Simulation summary

Within r2SCAN, PmMg (#221) is found to have a density of 4.85 g/cm³, an energy above competing phases of -18 meV/atom and a states at Fermi level of 1.11 per eV per atom.
Li2Ta4O11 (R-3c) was studied in r2SCANh, where its static permittivity equals 47.